1. a-SiO2 (4.1 OH/nm²), band of the Si-O stretch of OH bonded to Si (mixed with the motion of the slab's own bonds; the lower in wavenumber of 2 such; one mode per cell) at the reacting site after the step O-H* + O-HfI3* → (O)2HfI2* + HI (earlier: HfI4 binds at O-H and loses I as HI), A_cell = 1.5 nm²: r2SCAN+rVV10 (remark: not checked against measurements; one small patch, and a learned potential made the glass; the product may have lower forms) out-of-plane IR intensity per cell 0.9 km/mol